We ran r2SCAN ΔSCF on r2SCAN+rVV10 geometries on a Cl atom (bonded to Si, and to Ga of the surface) of intact adsorbed SiMe3Cl on clean GaN(10-10) (surface coverage 1.01 nm⁻²) (remark: its lab check passed, but had no case like this; at best metastable, as a reacted form is lower) and found that its binding energy E_b of the chlorine 2p3/2 level with respect to the vacuum level of the surface without adsorbates (calibrated to one measured line) is 205.42 eV.
When a Cl atom (bonded to Ti of the surface; one of 3 alike) of reacted PCl3 (split into P (on Si and Ti) and 3 × Cl (on Ti)) on pristine (001) facet of C54-type TiSi2 (surface coverage 0.64 nm⁻²) is calculated with PBEsol ΔSCF on r2SCAN+rVV10 geometries (remark: its lab check passed, but had no case like this; the thin slab distorts; the surface is metastable, as it has a lower form; other products may be lower), the BE(Cl 2p3/2) relative to the Fermi edge with single-line experimental calibration is 197.94 eV.